First-principles data

Crystal & Space group & System & Functional & Calculated band gap [eV] & observed \\
\hline
potassium hexafluorobromate(V) (KBrF$_{6}$) & #148 & (11-20) surface plane, 3.8 Å thick film & HSE06@PBE & 5.1 & - \\
WTa (100) & #12 & 16.0 Å thick film & PW91 & 0.0 & - \\
α-cristobalite silicon(IV) oxide (100) & - & 12.7 Å thick film & BLYP & 2.3 & bulk SiO2 (phase not stated): band gap 9.0 eV (indirect) \\
AlCu$_{6}$Ti & #25 & - & SCAN & 0.0 & - \\
LuSi$_{2}$TaO$_{8}$ & #119 & - & HSE06@PBE & 5.5 & - \\
Li$_{2}$HCl (11-20) & #166 & 15.0 Å thick film & HSE06@PBE & 4.7 & - \\
lithium bismuthate (LiBiO$_{3}$) & #167 & - & DFT-PBEsol & 0.7 & LiBiO3 (Pccn): optical gap 1.8 eV (diffuse reflectance) \\
Cs$_{2}$H$_{4}$AsPO$_{8}$ & #6 & - & DFT-HSE06 & 6.3 & - \\
AuCuSn2 & - & (10-10) film, about 7 Å thick, with In for the outermost Sn & DFT-PBE & 0.0 & - \\
OsSbSe (001) & #14 & 8.9 Å thick film & SCAN & 0.0 & - \\
chalcopyrite zinc silicon diphosphide & - & - & HSE06@PBE & 2.0 & band gap 2.17 eV (chalcopyrite) \\
PtPdSe2S2 & Pc & sheet, 2 layers & DFT (LDA) & 0.9 & - \\
TiInAlMgN$_{4}$ & #156 & - & DFT-PBEsol & 0.4 & - \\
ZB gallium monoarsenide (110) & - & 6.1 Å thick film & DFT-PBE & 0.4 & bulk GaAs (F-43m): band gap 1.43 eV (bulk) \\
Mg$_{2}$AsCl (11-20) & #160 & 4.4 Å thick film & DFT-HSE06 & 2.4 & - \\
SnS & Pnma & (010) surface, 8.1 Å film & DFT-HSE06 & 1.7 & bulk SnS (Pnma): band gap 1.07 eV \\
Rb$_{3}$Cs$_{3}$Cl$_{3}$IBr$_{2}$ & #35 & - & HSE06+D4 & 5.4 & - \\
zinc-blende SiGe & - & - & DFT-HSE06 & 1.1 & Si0.5Ge0.5 (alloy, amorphous): optical gap 1.45 eV (film, hydrogenated a-Si,Ge:H, about 50 at.% Ge, glow discharge, Tauc plot) \\
cerium tritelluride (CeTe$_{3}$) & #63 & ultrathin sheet, 1-layer & DFT (LDA) & 0.0 & - \\
Mn3Co3AsP2 & P-62m & - & revTPSS & 0.0 & - \\
Ga$_{2}$InAs$_{3}$ (010) & #36 & 3.5 Å thick film & DFT-r2SCAN & 2.0 & - \\
YCs$_{2}$AsSe & #187 & - & PBE0 & 1.0 & - \\
Zn$_{5}$Be & #155 & - & DFT-PBEsol & 0.0 & - \\
LaNi2Si2 & - & (100) film, about 8 Å thick (on the ordered crystal's own axes), with Sr for the outermost La & r2SCAN+rVV10 & 0.0 & - \\